DFT results

HSE06 run on cubic lanthana, H_O (remark: this charge state isn't settled) finished: r_min(H–La), charge state q = +1 = 2.53 Å, displacement of H from the lattice site in charge state +1 = 0.05 Å, r_min(H–La), charge state q = 0 = 2.43 Å, displacement of H from the lattice site in charge state 0 = 0.14 Å, r_min(H–La), charge state q = -1 = 2.44 Å, displacement of H from the lattice site in charge state -1 = 0.22 Å